Compound  Symmetry  Method  Remark  Formation energy [eV/atom]
ZrNiGe  P4/nmm  DFT-PBEsol  -  -0.83
Sr2Au4AgSn3  P-4m2  r2SCAN-L  doubtful: it includes the strain energy of another functional's geometry  -0.48
Mo5Ru2  C2/m  PET-OMat-S (machine-learned potential)  -  0.21
GaAl3N2P2  P3m1  DFT-r2SCAN  -  -0.65